{"formula": "gaseous CHClBrI", "case": "name: bromochloroiodomethane", "xc": "B2GP-PLYP-D3(BJ)//ωB97X-D3(BJ)", "remark": "not checked against measurements", "adiabatic ionization energy (rearranged cation) [eV]": 9.50, "vertical EA [eV]": 0.29, "adiabatic EA with the anion optimized to a complex of weakly interacting fragments [eV]": 1.46, "vertical detachment energy of the anion (weakly bound fragments) [eV]": 3.36}
{"formula": "gaseous Mo(O)Et", "case": "name: ethyloxomolybdenum", "xc": "ωB97M-V//ωB97X-D3(BJ)", "remark": "not checked against measurements; a ground state's spin is unsure", "adiabatic ionization energy (rearranged cation) [eV]": 7.03, "adiabatic electron affinity (AEA) [eV]": 1.03, "E(neutral) − E(anion) at the anion's equilibrium geometry [eV]": 1.07}